DFT results

compound & space group & system & method & calculated smallest direct gap [eV] \\
\hline
MgZn4S3Te2 & Imm2 & -1% uniaxial strain along [100] & RS-DDH & 2.207 \\
Al₃NAs₂ & I4̄m2, no. 119 & +4.5% equibiaxial strain in (001) & evGW0@r²SCAN & 1.850 \\
Sr₂CN₂F₂ & P3̄m1, no. 164 & - & DFT-HSE06 & 5.022 \\
SnC2N2Te2 & P-1 & - & HISS & 2.670 \\